Compound	Space group	Theory	Remark	Net moment [μB per atom]
TlBiHgTe$_{3}$	Cmcm	r2SCAN+rVV10	-	0.00
GdScWO$_{6}$	P$\bar{3}$1c	r2SCAN+U	the magnetic order is undecided	0.78
tetragonal BiCoO$_{3}$	-	DFT-r2SCAN	-	0.00
ScPtC	F$\bar{4}$3m	DFT-r2SCAN	-	0.00
LiAgFeF$_{6}$	P4$_{2}$nm	r2SCANh	-	0.44
VCl$_{5}$	C2/m	r2SCAN+D4	-	0.00
chalcopyrite AgInSe2	I-42d	DFT-HSE06	-	0.00
Hf2Ta2TeSe	Pmma	DFT-PBE	-	0.00
LuTaC$_{2}$	R$\bar{3}$m	DFT-r2SCAN	-	0.00
ScNiAs	P63/mmc	DFT-r2SCAN	-	0.00
MgFe$_{2}$Ga$_{2}$N$_{5}$	C2	DFT-r2SCAN	-	0.10
Bi$_{2}$MnGaO$_{6}$	C2/c	r2SCAN+U+rVV10	the magnetic order is undecided	0.40
AcCdInO4	P21/c	DFT-r2SCAN	-	0.00
Al$_{2}$TeS$_{2}$	Cc	HSEsol	-	0.00
ThBe₂F₈	I4̄, No. 82	PBE0	-	0.00
La2Ni5Os2B6	C2/m	DFT-PBE	-	0.00